Calculated properties

formula  case  functional  remark  initial-state In 1s binding-energy shift (relative to its element's mean in the defect-free film) [eV]  initial-state In 1s binding-energy shift (relative to the same atom without the defect) [eV]
amorphous InGaZnO4 generated with a cooling rate of 270 K/ps  In atom (bonded to 4 O; 3.65 Å from the defect) at an O vacancy (charge 0; the missing O was bonded to 1 In, 2 Ga and 1 Zn; nearest metals In at 1.2 Å, Ga at 1.7 Å, Ga at 2.3 Å, Zn at 2.6 Å and In at 3.6 Å)  r²SCAN  not checked against measurements; a learned potential made the glass; with the core hole its sign may differ  0.57  0.06